BEEF-vdW run on Au2CuIn (space group I-4m2), Pb substituting for In, 1 in 9 finished: DOS near EF (about ±0.4 eV) = 0.287 states/eV per atom
HSE06 run on Zr2Pd2Ag2InAl (space group P-4m2), neutral Ag vacancy, 32-atom cell finished: DOS near EF (about ±0.4 eV) = 0.363 states/eV per atom
r2SCAN+SOC run on Sc2AlSi2 (space group P4/mbm, no. 127), Tl_Al, substituted fraction x = 1/6 finished: DOS near EF (about ±0.4 eV) = 0.358 states/eV per atom
PBEsol run on Zr6GaBi (space group Pm-3, no. 200), Y_Zr, substituted fraction x = 1/24 finished: DOS near EF (about ±0.4 eV) = 1.188 states/eV per atom
HSE06 run on IrAl3 (space group P6_3/mmc, no. 194), Ta_Ir, 12.5% Ta-doped finished: DOS near EF (about ±0.4 eV) = 0.127 states/eV per atom
HISS run on RuCu3Zn4 (space group P4/mmm, no. 123), neutral V_Zn, 32-atom simulation cell finished: DOS near EF (about ±0.4 eV) = 0.244 states/eV per atom
PBEsol run on MoFe2Al (space group Fm-3m, no. 225), Cr_Mo, substituted fraction x = 1/8 (remark: not the ground state) finished: DOS near EF (about ±0.4 eV) = 0.920 states/eV per atom, spin polarization around the Fermi energy = 48.67 %, net magnetic moment of the simulation cell (spin only) = 6.409 μB, max. atomic spin moment ms = 1.591 μB
OFR2 run on Co8NiAg (space group P3m1, no. 156), Pt_Co (site 5 of 8), 12.5% Pt-doped finished: DOS near EF (about ±0.4 eV) = 0.882 states/eV per atom, spin polarization around the Fermi energy = -64.27 %, net magnetic moment of the simulation cell (spin only) = 13.26 μB, max. atomic spin moment ms = 1.889 μB